Computed values

formula	system	method	remark	E_ads of the reactant (negative if bound) [eV]	reaction energy from separated reactants to separated products [eV]	energy of the adsorbed products relative to the separated reactants [eV]	energy required to desorb the volatile reaction product [eV]
Ge(110) with a single hydrogen atom chemisorbed on each first-layer germanium atom	etch step (*Ge)(*GeH)2GeH + MeOH(g) → (*Ge)(*GeH)2Ge(OCH3) + H2(g) (MeOH replacing H), cell area 1.36 nm²	HSE06-D3(BJ)//r2SCAN+rVV10	not checked against measurements	-0.21	-0.02	-0.08	0.06